Calculated properties

| Compound | Symmetry | Method | Result |
|---|---|---|---|
| rhombohedral Ga$_{5}$ScN$_{6}$ | R3 | GFN1-xTB (tight binding) | mean atomic volume 12.3 Å³ per atom |
| rhombohedral Mg$_{3}$Zn$_{2}$O$_{5}$ | R$\bar{3}$m | rigid-ion Morse (force field) | lowest optical phonon frequency at Γ (imaginary shown as negative) 98.70 cm^-1 |